* clean Ru(0001), reaction Ru(EtCp)2 → C14H17Ru* + H* (by C-H scission; Ru(EtCp)2 = bis(ethylcyclopentadienyl)ruthenium) at a full inhibitor layer of pinacolborane (bound by HBpin → BC6H12O2* + ½ H2; 2.5 per nm²), 1.57 nm² cell: optB88-vdW//r²SCAN+rVV10 (remark: not checked against measurements) E_TS − E(separated reactants) 1.28 eV, barrier height measured from the adsorbed state 2.09 eV, ΔE_TS, inhibited minus uninhibited surface, each at its best site 2.96 eV, reaction energy from the separated reactants to the adsorbed products 0.61 eV